We ran DFT (PBEsol) on LaLu5IrS2 (space group Amm2, no. 38) and found that its lowest optical phonon at the zone centre (negative if imaginary) is -42.74 cm⁻¹.